Simulation summary

We ran rev-vdW-DF2 on the reaction Nb(CH$_{3}$)$_{3}$Cl$_{2}$* + Si* → Nb(CH$_{3}$)$_{3}$Cl* + SiCl* on Si-terminated NbSi$_{2}$(10$\bar{1}$2) precovered with 13.7 Si per nm² (1.53 nm² cell) (remark: the layer has a lower arrangement that the search missed; the surface itself rearranges) and found that its Nb-Cl separation at the saddle point for the dissociating bond is 3.27 Å, its r(Cl···Si) of the newly forming bond in the transition structure is 2.44 Å, its rigid-slab imaginary frequency at the first-order saddle point, given as a positive number is 68 cm⁻¹, its net atomic Bader charges summed over the adsorbate in the transition state is -0.13 e and its zero-point vibrational energy correction to the forward reaction barrier is 0.00 eV.